Crystal, Space group, Case, Method, Remark, Isotropic HFCC a_iso of antimony-121 [MHz], Axial hyperfine parameter b of ¹²¹Sb (A∥ = A_iso + 2b) [MHz]
cassiterite (tin(IV) oxide), -, "Sb-vacancy pair (Sb_Sn–V_Sn), charge -2, spin 1/2, about C1 symmetry, nucleus: Sb with 6 O at 1.88 to 2.07 Å, part of the defect, 5.11 Å from the atom with the most spin", HSE06, not fully relaxed; the isotropic part lacks core polarization, -0.81, 0.15
cubic yttrium(III) oxide, "Ia-3, #206", "Sb on the Y site (Sb_Y), charge -3, spin 1/2, on the Y site with 6 O at a mean 2.28 Å, about C2 symmetry, nucleus: Sb with 2 O at 2.15 to 2.16 Å, part of the defect and with the most spin", PBEsol on HSE06 geometries, this charge is never the stable one; the isotropic part lacks core polarization; in a test radical the isotropic part was over 25% off the all-electron value, -275, 370